r2SCAN+rVV10 run on bare monoclinic HfO2(-111), surface O atom (bonded to 2 Hf, and to Sn of the adsorbate; 0.1 Å above the adsorbate-free surface's top heavy atom) beside intact adsorbed Sn(NMe2)4, coverage 0.76 per nm² finished: minimum O–Hf bond length = 2.05 angstrom, distance from O to its farthest bonded Hf neighbor = 2.15 angstrom, O(surface)-Sn(adsorbate) bond distance = 2.24 angstrom